DFT results

reaction Ru(PhEt)(chd)* → Ru(PhEt)* + chd* on Ru(0001) precovered with 5.0 O per nm², 1.59 nm² cell, PhEt: ethylbenzene, chd: 1,3-cyclohexadiene / harmonic transition-state theory on RPBE//rev-vdW-DF2 (remark: DFT didn't follow the whole path; may be too fast, as any rise to the separated fragments isn't counted; the reactant is unbound in this method, so this means little) / log10 of the rate constant of the forward reaction in s⁻¹ at 200 °C -31.0 / log10 of the rate constant of the forward reaction in s⁻¹ at 300 °C -23.1 / log10 of the rate constant of the forward reaction in s⁻¹ at 400 °C -17.5
MoOCl4* → MoCl4* + O* on Mo(110) already carrying 5.3 × 10¹⁴ H adatoms/cm², simulation cell of 1.12 nm² in the surface plane / harmonic transition-state theory on RPBE//rev-vdW-DF2 (remark: an adsorbed state may be short-lived; it may split as it lands; the saddle has no imaginary mode on a rigid slab; may be too fast, as any rise to the separated fragments isn't counted) / log10 of the rate constant of the forward reaction in s⁻¹ at 200 °C 12.6 / log10 of the rate constant of the forward reaction in s⁻¹ at 300 °C 12.6 / log10 of the rate constant of the forward reaction in s⁻¹ at 400 °C 12.6